First-principles data

r2SCAN + Boltzmann transport with a constant relaxation time gives tetragonal LuPd2Si2 [No. 139] (r2SCAN-relaxed structure) (remark: this method missed its lab check on Hall coefficients for a constant mean free path) an ordinary weak-field Hall coefficient at 295 K (negative if electron-like) (field along a) of 0.812 ×10⁻¹⁰ m³/C, an ordinary weak-field Hall coefficient at 295 K (negative if electron-like) (field along c) of -0.915 ×10⁻¹⁰ m³/C and an ordinary weak-field Hall coefficient at 295 K (negative if electron-like) (averaged over directions) of 0.236 ×10⁻¹⁰ m³/C. PBEsol at r2SCAN's lattice gives the complex formed by hydrogen in an interstitial position and a scandium substitutional on hafnium in monoclinic HfZrO4 (hafnium zirconate) [No. 7] (polar orthorhombic phase, Hf and Zr in alternate (001) planes, charge -2, C1 symmetry, local vibrational mode: the 2nd highest of 3) a harmonic wavenumber of 1288 cm-1. ωB97M-V//ωB97X-D3(BJ) predicts that the gas-phase dissociative electron attachment e⁻ + CuH(dmap) → CuH + dmap⁻ (dmap: 1-dimethylamino-2-propoxo) (remark: not checked against measurements) has a thermochemical threshold energy at 0 K of 0.86 eV. DFT-r2SCAN gives P substituting for Co at the coincidence interface of Si-terminated CoSi2(111) with Ti(0001) (substituting on the most open Co site, one solute atom per 0.86 nm², matched at 7:12 surface cells, rotated by 10.9°, Ti strained by -2.2% and -2.2%) (remark: not checked against measurements; an idealized interface, with no sites tried inside the Ti; the partner has distorted; the host has moments that may be an artifact; the interface was relaxed in a higher electronic state) a segregation energy from a substitutional site in bulk CoSi2 (negative if bound) of 0.05 eV. DFT-r2SCAN gives crystalline SiGe (F-43m) containing 6.25 Bi_Si impurities per hundred Si sites (1.5×10²¹ cm⁻³) (ordered-alloy model without spin-orbit coupling, periodic arrangement of neutral dopant atoms, undoped bulk r2SCAN cell dimensions) (remark: the same calculation in HSE06 missed its lab check) a computed change in the band gap on doping (between the host-like band edges) of -0.089 eV. B2GP-PLYP-D3(BJ)//ωB97X-D3(BJ) gives the OH⁺ + AlCl + 2e⁻ fragmentation channel of gas-phase AlCl(OH) under electron impact (remark: not checked against measurements) a thermochemical threshold energy at 0 K of 16.35 eV. HSE06 ΔSCF on r2SCAN+rVV10 geometries predicts that a Cl atom (in a molecule with no bond to the surface; bonded to Si; accepting an H bond from O; one of 3 alike) of intact adsorbed Si(nPr)Cl3 on non-crystalline SiO2 carrying 4.1 OH per nm² of surface (at a coverage of 0.69/nm²) (remark: not checked against measurements; one small patch, and a learned potential made the glass; the surface is metastable, as it has a lower form) has a core-level Cl 2p3/2 binding-energy shift (relative to Cl bonded to Si in gaseous Si(nPr)Cl3) of -0.25 eV. DFT-HSE06 gives an O vacancy in a stack of orthorhombic Hf0.5Zr0.5O2 between W(001) electrodes (4.0 Å from the electrode's outer plane at interface 2, in the orthorhombic Hf0.5Zr0.5O2, at a site bonded to 1 Hf + 2 Zr, 7.5×10¹³ per cm²) (remark: one site in one model) a shortest distance across the vacancy, Zr-Hf of 3.17 Å. ωB97M-V//ωB97X-D3(BJ) predicts that the breakup of the free negative ion C3F6⁻ into CF3CCF2⁻ and F fragments (parent molecule: hexafluoropropene) (remark: not checked against measurements) has a dissociation energy at 0 K of 2.40 eV. LAK on r2SCAN geometries gives a Ga atom (neighbours O at 1.81, 1.83 and 1.92 Å; H at 1.60 Å; nearest metal Ga at 3.06 Å; 1.6 Å from the defect) at an O vacancy holding two H (charge +2; as one H on metal and a hydroxyl; the missing O was bonded to 2 In and 2 Ga; nearest metals Ga at 2.0 Å, In at 2.2 Å, Ga at 2.2 Å, In at 2.7 Å and Ga at 3.4 Å) in indium gallium oxide (amorphous, 3 In per 1 Ga) (remark: such values missed their lab check; a learned potential made the glass) a quadrupole coupling C_Q of ⁷¹Ga of 19.7 MHz and a field-gradient asymmetry η of 0.37. optB88-vdW//rev-vdW-DF2 gives BH2N(C(CH3)(NCH3))(CH3) adsorbed at the (10-11) facet of Ru (remark: the same calculation in rev-vdW-DF2 missed its lab check) an adsorption energy (negative if bound) of -3.57 eV and a formation energy (against BH3(g), NH3(g), CH4(g) and H2(g)) of -0.49 eV. HSE06-D3//r2SCAN+rVV10 predicts that SiH2(NEt2)2 adsorbed on bare Si0.5Ge0.5(100), with buckled dimers (p(2×2)) (molecular adsorbate, areal density 0.41 nm⁻²) (remark: the same calculation in r2SCAN+rVV10 missed its lab check; one random arrangement of the alloy) has an adsorption energy (negative if bound) of -2.00 eV. B2GP-PLYP-D3(BJ)//ωB97X-D3(BJ) predicts that the gas-phase dissociative ionization e⁻ + WO(OMe)2 → W(OMe)2 + O⁺ + 2 e⁻ (remark: not checked against measurements; a ground state's spin is unsure) has a thermochemical threshold energy at 0 K of 21.21 eV. RPBE-D3//r2SCAN+rVV10 gives the XeF2 + bare rutile SnO2(110) system (molecular adsorbate, areal density 0.78 nm⁻²) (remark: not checked against measurements; depends on the slab's thickness; at best metastable, as a reacted form is lower in r2SCAN+rVV10) an adsorption energy (negative if bound) of -0.82 eV. scalar-relativistic LDA gives an isolated pair of neutral Sr and Sn atoms (lowest electronic state found, relative to the separate atoms) (remark: not checked against measurements) an interaction energy (1.3 Å apart) of 70.30 eV, an interaction energy (1.4 Å apart) of 48.27 eV, an interaction energy (1.5 Å apart) of 33.12 eV, an interaction energy (1.6 Å apart) of 22.69 eV, an interaction energy (1.8 Å apart) of 10.52 eV and an interaction energy (2 Å apart) of 4.694 eV. PBEsol on r2SCAN geometries gives random fcc Ag0.75Pd0.25 alloy with an intrinsic stacking fault on (111) (neglecting segregation) (remark: the same calculation in r2SCAN missed its lab check) a fault energy of 43.4 mJ/m². DFT-r2SCAN predicts that tetragonal TaAl3 (tantalum trialuminide) [No. 139] (D022 structure, in tension along [001], other stresses relaxed) (remark: past the first instability in r2SCAN) has a transverse strain (along [100], at 17.5% tensile strain) of -1.5 %, a transverse strain (along [100], at 20% tensile strain) of -1.6 %, a transverse strain (along [100], at 22.5% tensile strain) of -1.7 %, a transverse strain (along [100], at 25% tensile strain) of -1.8 %, a transverse strain (along [100], at 27.5% tensile strain) of -1.9 % and a transverse strain (along [100], at 30% tensile strain) of -2.0 %. PBEsol on rescaled r2SCAN geometries predicts that a freestanding 0.72 nm (0001) film of hexagonal TaN (tantalum(III) nitride) [No. 187] (5 atomic planes thick, tantalum outermost on each side) (remark: this method missed its lab check on elements' work functions) has a work function of 5.18 eV. B2GP-PLYP-D3(BJ)//ωB97X-D3(BJ) predicts that gaseous WH2Cl2 (name: dichlorodihydridotungsten) (remark: not checked against measurements) has a vertical ionization energy of 8.37 eV, an adiabatic ionization energy of 8.08 eV, a vertical electron affinity of 1.32 eV, an adiabatic electron affinity of 1.70 eV and an anion vertical detachment energy of 2.13 eV. ωB97M-V//r2SCAN+rVV10 gives atomic H adsorbed on fluorinated hexagonal La2O3(0001), with 15.0 F per nm² (surface coverage 0.83 /nm²) (remark: not checked against measurements; one of several forms of this termination; the surface is metastable, as it has a lower form) an adsorption energy (negative if bound) of -0.27 eV and an adsorption energy (against half a free H2 molecule) of 2.08 eV. ωB97M-V//PBE0-D3(BJ) gives the gas-phase reaction Mo(O)HBr3 → MoOBr2 + HBr (remark: not checked against measurements; unsure, as CCSD(T) disagrees) a reaction enthalpy at 298 K of 41.8 kJ/mol, a Gibbs energy of reaction at 298 K and 1 bar of -6 kJ/mol, a Gibbs energy of reaction at 500 K and 1 bar of -39 kJ/mol and a Gibbs energy of reaction at 700 K and 1 bar of -71 kJ/mol. DFT-r2SCAN gives orthorhombic NbPd2 [No. 71] (remark: not checked against measurements) a ballistic conductance per area (across the (001) plane) of 0.592 ×10¹⁵ S/m², a ballistic conductance per area (across the (100) plane) of 1.06 ×10¹⁵ S/m², a ballistic conductance per area (across the (010) plane) of 0.918 ×10¹⁵ S/m², a ballistic conductance per area (across the (110) plane) of 1.03 ×10¹⁵ S/m², a ballistic conductance per area (across the (101) plane) of 1.04 ×10¹⁵ S/m² and a ballistic conductance per area (across the (011) plane) of 0.870 ×10¹⁵ S/m². PBEsol on r2SCAN geometries gives a tungsten substitutional on silicon in hexagonal Ti5Si3 (pentatitanium trisilicide) [No. 193] (remark: not checked against measurements) a solution energy (against bulk W and bulk Si) of 3.49 eV. optB88-vdW//rev-vdW-DF2 predicts that Al(CH2CHCH2)Cl2* → AlCl2* + CH2CHCH2* on Al/Co-terminated CoAl(110) (remark: this method puts whole depositions too far uphill) has a reaction energy (each species adsorbed separately) of -0.09 eV.